First-principles data

Ba2OsO6 (Fm-3m); r²SCAN; me* (DOS): 2.2 m₀; effective DOS Nc (T = 300 K): 8.1e+19 per cm³; E_CB2 − E_CB1: 0.73 eV; hole effective mass mh*: 3.4 m₀; valence-band density-of-states effective mass: 11 m₀; effective valence band density of states (300 K): 8.9e+20 per cm³
C13H14N2O4 (P21); r2SCAN+rVV10; me* (DOS): 9.7 m₀; effective DOS Nc (T = 300 K): 7.5e+20 per cm³; E_CB2 − E_CB1: 0.00 eV; hole effective mass mh*: 3.6 m₀; valence-band density-of-states effective mass: 3.7 m₀; effective valence band density of states (300 K): 1.8e+20 per cm³
Ag3SbF8 (C222); r2SCAN+rVV10; me* (DOS): 0.71 m₀; effective DOS Nc (T = 300 K): 1.5e+19 per cm³; E_CB2 − E_CB1: 1.46 eV; hole effective mass mh*: 6.6 m₀; valence-band density-of-states effective mass: 11 m₀; effective valence band density of states (300 K): 9.3e+20 per cm³
VSb3(PO4)6 (R3); r2SCAN+U; me* (DOS): 0.70 m₀; effective DOS Nc (T = 300 K): 1.5e+19 per cm³; energy distance to the next-lowest conduction band with the same spin orientation: 0.11 eV; energy separation to the opposite-spin conduction band minimum: 0.01 eV; valence-band density-of-states effective mass: 20 m₀; effective valence band density of states (300 K): 2.3e+21 per cm³